Calculated properties

[r2SCAN+rVV10] Ba2PbB2S6 (C2/m): energy offset between the first and second valence bands = 0.82 eV
[r2SCAN meta-GGA] Ag2O (disilver oxide) (Ibam): energy offset between the first and second valence bands = 0.29 eV
[r2SCAN meta-GGA] KZnP3O9 (R3): energy offset between the first and second valence bands = 0.00 eV
[r2SCAN meta-GGA] benitoite-type BaSnSi3O9: energy offset between the first and second valence bands = 0.12 eV
[r2SCAN meta-GGA] NaAcTe2O8 (I-4): energy offset between the first and second valence bands = 0.00 eV
[r2SCAN meta-GGA] KH2PO3S (Cm): energy offset between the first and second valence bands = 0.00 eV
[r2SCAN+rVV10] Tl2CuPaSe4 (P2/m): energy offset between the first and second valence bands = 0.58 eV
[r2SCAN meta-GGA] Rb2Pa2O5F2 (I4/mmm): energy offset between the first and second valence bands = 0.00 eV
[r2SCAN+rVV10] C11H11AgN2O3S (P-1): energy offset between the first and second valence bands = 0.18 eV
[r2SCAN meta-GGA] K6TeO6 (R-3): energy offset between the first and second valence bands = 0.00 eV
[r2SCAN+rVV10] Ca2TeI2 (P-3m1): energy offset between the first and second valence bands = 0.00 eV
[r2SCAN meta-GGA] Li3CuZr2S6 (C2/m): energy offset between the first and second valence bands = 0.25 eV
[r2SCAN meta-GGA] dolomite-type BaSn(BO3)2: energy offset between the first and second valence bands = 0.10 eV
[r2SCAN meta-GGA] CsRb2F3 (Immm): energy offset between the first and second valence bands = 0.05 eV
[r2SCAN meta-GGA] scheelite-type lanthanum orthoarsenate: energy offset between the first and second valence bands = 0.00 eV
[r2SCAN+rVV10] C14H18ClNO3 (P-1): energy offset between the first and second valence bands = 0.05 eV